First-principles data

- Fe₂P₂O₇ (iron(II) diphosphate) (P2₁/c): r2SCAN+U formation energy -2.2 eV/atom
- TbMn2Ge2 (I4/mmm), (104) surface: r2SCAN meta-GGA surface energy 1.2 J/m2
- CsAsCl₄ (Pbcm): r2SCAN meta-GGA formation energy -1.3 eV/atom
- Hf₂Zr₆Pd₃Ag (P4/mmm): r2SCAN meta-GGA volume 20 Å³/atom
- PbSc₃N₂ (P6₃/mmc): DFT (PBEsol) calculated band gap 0.0 eV
- K₃AsO₄ (I4̄2m): r2SCAN meta-GGA formation energy -1.8 eV/atom [observed: K3AsO4 (phase not stated): formation enthalpy -1668.8 kJ/mol, or -2.1619 eV/atom (298 K)]
- NiMnF₆ (R3̄): HSE06 hybrid DFT volume 12 Å³/atom
- cubic caesium tin chloride (Pm3̄m): r2SCAN+rVV10 shear modulus 12 GPa, Young's modulus 31 GPa
- ZnIn₂GeN₄ (I4̄2m): r2SCAN meta-GGA magnetic moment 0.0 μB/atom
- Ti₂VO₅(101̄) (C2/c): r2SCAN meta-GGA surface energy 1.3 J/m2
- FeB₂ (iron diboride) (Pnma): HSE06 hybrid DFT calculated least direct gap 1.41 eV
- ZnInPSe (R3m): GW (G0W0@HSE06) calculated band gap 2.1 eV
- NiIrO₄ (Cmmm): r2SCAN meta-GGA volume 10 Å³/atom
- Ca₃P₁₄ (P2₁/c): HSE06 hybrid DFT calculated least direct gap 2.33 eV
- Sc₄CoNi₂ (I4/mmm): r2SCAN meta-GGA density 4.96 g/cm³, energy above competing phases 28 meV/atom, cohesive energy 4.65 eV/atom, states at Fermi level 0.61 per eV per atom
- W₅Mn₄Ru(100) (P4/mmm): r2SCAN meta-GGA surface energy 2.7 J/m2
- Fe₇(AsO₄)₆ (P1̄): r2SCAN+U density 4.48 g/cm³, energy above competing phases -8 meV/atom
- Ge₃Se₄ (P2₁2₁2₁): r2SCAN+rVV10 density 4.89 g/cm³, energy above competing phases 85 meV/atom, cohesive energy 3.47 eV/atom
- YZrCo₆B₄ (Pmmm): r2SCAN meta-GGA (remark: the magnetic order is undecided) magnetic moment 0.0 μB/atom
- Co2TaGa (Fm-3m): r2SCAN meta-GGA largest atomic moment 1.16 μB, magnetisation 0.45 T, size of the spin polarisation at Fermi level 100 %, lead of parallel spins over the best other order 130 meV per magnetic atom
- Ba₂Mg₃H₁₀ (C2/m): r2SCAN+rVV10 magnetic moment 0.0 μB/atom
- NiMn2S4 (Fd-3m): r2SCAN meta-GGA largest atomic moment 3.57 μB, magnetisation 0.59 T, size of the spin polarisation at Fermi level 100 %, lead of parallel spins over the best other order 67 meV per magnetic atom
- K₂LiMnH₆ (P3̄m1): r2SCAN meta-GGA (remark: the magnetic order is undecided) magnetic moment 0.2 μB/atom
- Nb₃Te₄(101̄0) (P6₃/m): r2SCAN meta-GGA surface energy 0.5 J/m2